Task: estimate the WC result for the point defect Sn_Te in stannite-type Cu2HgSiTe4 (1 in 16).
Answer: computed energy of the lowest unoccupied state relative to the highest occupied state 0.000 eV

Q: What does DFT (PBEsol) give for a neutral In vacancy in ErAu2In [Fm-3m] (32-atom cell)?
A: The average nearest-neighbor outward relaxation at the defect site is 0.012 Å and the maximum host-atom displacement is 0.042 Å.

Task: estimate the DFT (PBEsol) result for the VIr5 (100) surface [#65] (5.7 Å film).
Answer: specific surface energy 3.6 J m⁻²

Q: What does DFT (PBEsol) give for ordered PbCd3Se2Te0.5S1.5 [#42] (remark: doubtful: the cell and its end members may not have kept one structure)?
A: The formation energy referenced to the Pmm2 phases of PbCd3Se2Te2 and PbCd3Se2S2 is 0.768 meV/atom.

Task: estimate the GW (G₀W₀@r2SCAN) result for KRbCdSiS4 [#23].
Answer: computed E_gap 4.7 eV

Task: estimate the HISS result for the (110) surface of K3NbSe2Te2 [Fmm2] (20.2 Å film) (remark: doubtful: it includes the strain energy of another functional's geometry).
Answer: specific surface energy 0.2 J m⁻²

Task: estimate the HSE12s+SOC result for a (001)-cut slab of AuBi (about 12 Å thick).
Answer: D(E) averaged from about 0.2 eV below to about 0.2 eV above EF 0.377 states/eV per atom

Task: estimate the GFN1-xTB (tight binding) result for NbSi7C8 [#115].
Answer: D(E) averaged from about 0.4 eV below to about 0.4 eV above EF 0.331 states/eV per atom

Task: estimate the r2SCAN+SOC result for the La2WN4 (010) surface [#70] (8.0 Å film) (remark: doubtful: it includes the strain energy of another functional's geometry).
Answer: specific surface energy 1.5 J m⁻²

Task: estimate the DFT (r2SCAN) result for the point defect Pd_Rh (next to 12 Rh) in YRh7 [#225] (1 in 28).
Answer: ΔE_sub 0.3 eV

Task: estimate the DFT (PBEsol) result for Co3Pd2 [#156].
Answer: D(E) averaged from about 0.4 eV below to about 0.4 eV above EF 0.998 states/eV per atom, DOS spin polarization near EF -60.42 % and maximum spin magnetic moment on a single atom 1.941 μ_B

Q: What does r2SCAN+SOC give for the Nb2W3Mo4 (10-10) surface [#164] (7.7 Å film)?
A: The specific surface energy is 3.4 J m⁻².

Task: estimate the hybrid DFT (HSE06) result for a (0001)-cut slab of Au3Sb2 (about 8 Å thick).
Answer: computed E_gap 0.0 eV

Q: What does DFT (PBEsol) give for the CuSnSb2 (110) surface [#122] (10.9 Å film)?
A: The D(E) averaged from about 0.2 eV below to about 0.2 eV above EF is 0.361 states/eV per atom.

Q: What does DFT (PBEsol) give for the neutral point defect Va_V in a sheet of TiV2Se6 (27-atom cell)?
A: The vacuum work function is 5.3 eV.

Q: What does SCAN+rVV10 give for Hf substituting for Ti in Gd2Ti2O7 [Fd-3m] (1 in 8)?
A: The total spin moment ms of the cell is 56 μ_B and the maximum spin magnetic moment on a single atom is 6.828 μ_B.

Task: estimate the hybrid DFT (HSE06) result for the Nb6PtGa (100) surface [#139] (4.8 Å film).
Answer: computed E_gap 0.0 eV

Q: What does DFT (PBEsol) give for Pb2Ca2SbBiS [#107]?
A: The me* is 0.22 m₀.

Q: What does rev-vdW-DF2 give for a two-dimensional structure of digallium pentatelluride [#36] (2 layers) (remark: doubtful)?
A: The electron affinity χ is 4.3 eV.

Task: estimate the r2SCAN+SOC result for the neutral point defect Pt_Ga (site 2 of 3) in Ba2Pt3PdGa4 [#21] (30-atom cell).
Answer: D(E) averaged from about 0.4 eV below to about 0.4 eV above EF 0.474 states/eV per atom

Q: What does HISS give for the YbPb (110) surface [#123] (5.0 Å film) (remark: doubtful: it includes the strain energy of another functional's geometry)?
A: The specific surface energy is 0.5 J m⁻².

Q: What does DFT (PBEsol) give for the neutral point defect v_Zn in Zr3Co2Zn [#123] (24-atom cell)?
A: The D(E) averaged from about 0.4 eV below to about 0.4 eV above EF is 0.991 states/eV per atom, the DOS spin polarization near EF is 0.25 %, the total spin moment ms of the cell is 2.894 μ_B and the maximum spin magnetic moment on a single atom is 0.671 μ_B.

Task: estimate the AM05 result for the (100) surface of BaAgSF [P4/nmm] (16.8 Å film).
Answer: computed direct band gap 1.532 eV

Q: What does hybrid DFT (HSE06) give for the barium iridate (11-20) surface [#186] (11.4 Å film) (remark: doubtful)?
A: The vacuum work function is 4.6 eV.

Task: estimate the rVV10 result for a neutral Te-on-Pt antisite (site 3 of 4) in TiPt4Se8Te2 [P3m1] (45-atom cell).
Answer: DOS spin polarization near EF 7.26 %, total spin moment ms of the cell 0.486 μ_B and maximum spin magnetic moment on a single atom 0.163 μ_B

Task: estimate the hybrid DFT (HSE06) result for the (10-11) surface of Ru4Ir [R-3m] (9.2 Å film) (remark: doubtful: it includes the strain energy of another functional's geometry).
Answer: specific surface energy 3.3 J m⁻²

Task: estimate the GAM result for the neutral point defect v_Sb (site 2 of 2) in AgAu2InSb2 [#115] (24-atom cell, from the pure elements) (remark: doubtful: it includes the strain energy of another functional's geometry).
Answer: E_f 0.0 eV

Q: What does PET-OMat-S (machine-learned potential) give for the neutral point defect v_C (site 2 of 3) in Hf4MoC5 [#166] (30-atom cell, from the pure elements)?
A: The E_f is 1.2 eV.

Task: estimate the DFT (r2SCAN) result for the (001) surface of RbCuTe3 [C2/c] (7.7 Å film).
Answer: specific surface energy 0.2 J m⁻²

Q: What does DFT (LDA) give for PtAg [P-3m1] (remark: doubtful: it includes the strain energy of another functional's geometry)?
A: The ΔEf is 0.0 eV/atom.

Task: estimate the sX-LDA result for HfZrS2Se2 [Cm].
Answer: computed direct band gap 1.052 eV

Task: estimate the vdW-DF2 result for the point defect Cu_Ni in ScMnNi4 [#216] (1 in 16) (remark: doubtful: it includes the strain energy of another functional's geometry).
Answer: ΔE_sub 0.3 eV